First-principles data

MACE-MPA-0 (machine-learned potential) run on ZnCdMgO3 (Cm, #8) finished: volume = 13.7 Å³ per atom
rev-vdW-DF2 run on TaWSe2Te2 (P3m1), Bi substituting for Se (next to 3 Ta), under +2% of biaxial strain in the (0001) plane, 1 in 8 finished: substitution energy = 2.23 eV
rSCAN run on Si4Ge2As3P3, 2D slab (remark: doubtful) finished: ionization energy = 5.82 eV
DFT (LDA) run on Al2Ni (001) surface (Immm, #71), 16.0 Å slab finished: surface energy = 1.79 J/m²